{"compound": "6-layer stack of BN in Ab Bc Ca Bc Ca Bc stacking", "system": "atomic planes listed from the bottom, A/B/C for anions and a/b/c for cations", "method": "rev-vdW-DF2 with spin-orbit coupling", "remark": "not checked against measurements", "proportion of the conduction-band-edge state localised in layer 5 from the bottom [%]": 12, "proportion of the conduction-band-edge state localised in layer 6 from the bottom [%]": 1}